DFT results

* freestanding ZrO<sub>2</sub> membrane with (001) faces and 6 cation layers, derived from the antipolar orthorhombic Pbca polymorph, planes indexed using lattice constants 10.1, 5.3, 5.1 Å, after adsorption of 2 HF on each face of the 53 Å² cell: r2SCAN+rVV10 (remark: not checked against measurements) average bond length of surface F bonded to 1 cation 1.97 Å, mean QTAIM charge of surface fluorine bonded to 1 cation -0.75 e, average surface M–O_2c bond length 1.99 Å, average Bader charge on surface O atoms bonded to 2 cations -1.28 e, average surface M–O_3c bond length 2.10 Å, average Bader charge on surface O atoms bonded to 3 cations -1.31 e